Calculated properties

With r2SCAN molecular dynamics, we obtain for one impact of a neutral 25 eV Xe atom on hydrogen-terminated silicon (100) in the 2×1 reconstruction (one H at each end of every dimer) (straight down the normal, aimed 1.92 Å off the Si atom sitting 1.2 Å below the top and 0.14 Å off the Si atom sitting 2.5 Å below the top, slab at 0 K, depth measured downward from the host's highest atom, negative above) (remark: one trajectory, not a mean) an E<sub>k</sub>(projectile) at t = 1.3 fs of 25.02 eV, an E<sub>k</sub>(projectile) at t = 11.6 fs of 24.96 eV, an E<sub>k</sub>(projectile) at t = 22.3 fs of 24.76 eV, an E<sub>k</sub>(projectile) at t = 33.1 fs of 24.31 eV, an E<sub>k</sub>(projectile) at t = 44.1 fs of 23.06 eV and an E<sub>k</sub>(projectile) at t = 55.1 fs of 19.81 eV.
With optB88-vdW//rev-vdW-DF2, we obtain for the Langmuir–Hinshelwood step acac(a) + NH<sub>3</sub>(a) → Hacac(a) + NH<sub>2</sub>(a) over Rh(100) (Hacac: acetylacetone (enol), acac: acetylacetonate) (remark: not checked against measurements) a ΔE of reaction with adsorbates at infinite separation of -0.16 eV.
Calculations on an O atom (bonded to 3 Al at 1.77 to 1.85 Å; 3.2 Å from the defect's centre; 3.5 Å into the amorphous Al2O3 from the interface) at an O vacancy (charge +2; 1.2 Å into the amorphous Al2O3 from the interface) in a stack of a-Al<sub>2</sub>O<sub>3</sub>/a-InGa<sub>3</sub>Zn<sub>2</sub>O<sub>8</sub> stack with HSE06 (remark: one small model of the interface; includes a wider rearrangement of the stack; atoms move off their sites) yield a ground-state O partial charge from intrinsic atomic orbitals of -0.89 e.
Calculations on an O atom (bonded to 2 Ga and 1 Zn; 3.56 Å from the defect) at interstitial H (charge -1; as H on metal; nearest metals Zn at 1.7 Å, Zn at 1.9 Å, Zn at 2.0 Å, Zn at 3.1 Å and Zn at 3.4 Å) in amorphous In-Ga-Zn oxide (In:Ga:Zn = 1:3:6) with LAK on r2SCAN geometries (remark: such values missed their lab check; a learned potential made the glass; usually not the lowest form at this charge; includes a lasting rearrangement of the glass) yield a ¹⁷O quadrupole coupling C_Q (eQV_zz/h) of 4.65 MHz.